DFT results

DD-RSH-CAM with spin-orbit coupling predicts that LaGaOSe2 (No. 29) has a computed energy band gap of 2.85 eV.
r2SCAN+rVV10 predicts that the (100) surface of Sc2Te (Pnma) has a surface formation energy of 0.99 J m-2.
OFR2 predicts that fcc Co has a magnetic moment of 1.69 μB/atom. In the lab, Co (Fm-3m) shows a saturation moment per atom of 1.7 μB (fcc, bulk phase value).
HSE06 predicts that CuZn2AlS4 (No. 82) has a computed energy band gap of 2.98 eV.
r²SCAN predicts that Cu2InAlS4 (No. 121) has a volume per atom of 19.7 Å3/atom.
r2SCAN+rVV10 predicts that SrZn (No. 62) (remark: the magnetic order is undecided) has a magnetic moment of 0.05 μB/atom.
r²SCAN predicts that a (100) slab of ScZn12 (No. 139) has a surface formation energy of 1.12 J m-2.
r2SCAN+rVV10 gives CaZn2P2 (No. 164) a crystal density of 4.12 g/cm³, an energy above the lowest-energy combination of other phases of -105 meV atom⁻¹ and a cohesive energy of 3.38 eV atom⁻¹.
r2SCAN+rVV10 predicts that Li2Ni12P7 (P-6) has a bulk elastic modulus of 174 GPa.
r²SCAN gives MgAgIn14 (No. 123) an E_f of -0.01 eV atom⁻¹.
r²SCAN gives Zr4CuAl (No. 97) a shear modulus of 31 GPa and a modulus of elasticity of 84 GPa.
r²SCAN predicts that ScPtZn (Cmcm) has a computed energy band gap of 0.00 eV.